At the r2SCAN-D4//ωB97X-D3(BJ) level, dissociative ionization of gaseous AlCl₂(OCH₂CF₃) by electron impact to give rearranged AlCl(OCH₂CF₃)⁺, neutral Cl and 2 outgoing electrons (remark: not checked against measurements) shows a thermochemical threshold energy at 0 K of 11.69 eV.

According to ωB97M-V//ωB97X-D3(BJ), the ionizing electron–AlCl₃(PH₃) collision in the gas phase that yields the AlCl₃ cation, a neutral PH₃ fragment and 2 free electrons (remark: not checked against measurements) has a thermochemical threshold energy at 0 K of 12.12 eV.

At the r2SCAN-D4//ωB97X-D3(BJ) level, the gas-phase dissociative electron attachment e⁻ + IO → O⁻ + I (remark: not checked against measurements) shows a thermochemical threshold energy at 0 K of 1.00 eV.

At the CCSD(T)//ωB97X-D3(BJ) level, the gas-phase dissociative ionization e⁻ + AsH2(OMe) → AsH2⁺ + OCH3 + 2 e⁻ (remark: not checked against measurements) shows a thermochemical threshold energy at 0 K of 12.22 eV.

According to PBE0-D3(BJ)//ωB97X-D3(BJ), the gas-phase dissociative ionization e⁻ + MoO(OMe) → MoO + OCH3⁺ (rearranged) + 2 e⁻ (remark: not checked against measurements) has a thermochemical threshold energy at 0 K of 11.69 eV.

According to r2SCAN-D4//ωB97X-D3(BJ), the gas-phase dissociative electron attachment e⁻ + AlH2(tBu) → AlH(tBu)⁻ + H (remark: not checked against measurements) has a thermochemical threshold energy at 0 K of 2.41 eV.

At the ωB97M-V//ωB97X-D3(BJ) level, SnH₂⁻ formation by electron attachment to gas-phase SnH₂Br with loss of a neutral bromine atom (remark: not checked against measurements) shows a thermochemical threshold energy at 0 K of 1.11 eV.

At the B2GP-PLYP-D3(BJ)//ωB97X-D3(BJ) level, dissociative ionization of gaseous RuI(CO)₃ by electron impact to give RuI(CO)₂ + CO⁺ + 2 e⁻ (remark: not checked against measurements) shows a thermochemical threshold energy at 0 K of 15.42 eV.

According to CCSD(T)//ωB97X-D3(BJ), electron-impact dissociative attachment of AlH(OH) gas forming Al(OH) and H⁻ (remark: not checked against measurements) has a thermochemical threshold energy at 0 K of 0.73 eV.

According to B2GP-PLYP-D3(BJ)//ωB97X-D3(BJ), the electron-impact fragmentation of SeS₂ gas into the cation SeS⁺ and the atomic anion S⁻ (remark: not checked against measurements) has a thermochemical threshold energy at 0 K of 9.13 eV.

According to CCSD(T)//ωB97X-D3(BJ), SnF₂⁻ formation by electron attachment to gas-phase SnF₃ with loss of a neutral fluorine atom (remark: not checked against measurements) has a thermochemical threshold energy at 0 K of 1.51 eV.

According to r2SCAN-D4//ωB97X-D3(BJ), the gas-phase dissociative ionization e⁻ + RuCpH(CO)2 → RuCp(CO)2 + H⁺ + 2 e⁻ (remark: not checked against measurements) has a thermochemical threshold energy at 0 K of 16.73 eV.